formula	system	functional	remark	E_mix (reference: Hf2SnS6 and Hf2SnO6 sheets of the same type) [meV/atom]
SnHf2S3O3	two-dimensional structure	RPBE	doubtful: it includes the strain energy of another functional's geometry	-27.11